First-principles data

[DFT-PBEsol] D03 Fe₃Ge(110) surface, 8.0 Å film: surface energy = 2.20 J/m²
[mBEEF] Ti₂Te(101) surface in #139, 13.0 Å film (remark: doubtful: it includes the strain energy of another functional's geometry): surface energy = 1.63 J/m²
[r2SCAN+D3(BJ)-ATM+SOC] Sr₄SSe₃(110) surface in #13, 11.0 Å film (remark: doubtful: it includes the strain energy of another functional's geometry): surface energy = 0.75 J/m²
[hybrid DFT (HSE06)] La₄In₂O(100) surface in #139, 7.3 Å film (remark: doubtful: it includes the strain energy of another functional's geometry): surface energy = 0.90 J/m²
[PET-OMat-S (machine-learned potential)] NiCuAl(001) surface in #63, 9.5 Å film: surface energy = 1.80 J/m²
[hybrid DFT (HSE06)] TiTaSn in I4/mmm, (001) surface, 7.3 Å film (remark: doubtful: it includes the strain energy of another functional's geometry): surface energy = 0.97 J/m²
[hybrid DFT (HSE06)] TiCoNi₂Al₂(010) surface in #65, 6.2 Å film (remark: doubtful: it includes the strain energy of another functional's geometry): surface energy = 1.56 J/m²
[hybrid DFT (HSE06)] Ca₃Zn₂Ge₄(010) surface in #12, 4.2 Å film (remark: doubtful: it includes the strain energy of another functional's geometry): surface energy = 0.90 J/m²
[hybrid DFT (HSE06)] IrBiTe(001) surface in #198, 16.3 Å film (remark: doubtful: it includes the strain energy of another functional's geometry): surface energy = 0.93 J/m²
[hybrid DFT (HSE06)] TaVWSi6 in Fmm2, (110) surface, 7.9 Å film (remark: doubtful: it includes the strain energy of another functional's geometry): surface energy = 2.55 J/m²
[DFT-PBEsol] Ca₃Mg₄(101) surface in #139, 11.1 Å film: surface energy = 0.73 J/m²
[PET-OMAD-S (machine-learned potential)] Y₂ZrAs₃(001) surface in #139, 16.8 Å film: surface energy = 0.74 J/m²